{"compound": "LuAlO3", "space_group": "P63/mmc", "system": "-1.5% biaxial strain in the (10-10) plane, other dimensions held", "method": "GGA-PBE", "calculated smallest direct gap [eV]": 4.115}